DFT results

the H2O + SiF2(OH)2 reaction yielding HF + SiF(OH)3 in water (purely implicit solvation in pure water, undissociated molecules at 1 M) was studied in r²SCAN-D4/SMD//B3LYP-D4 (remark: checked against only a few measurements; the continuum hydrates HF too weakly), where its G(products) − G(reactants) at 25 °C equals 31.4 kJ mol⁻¹.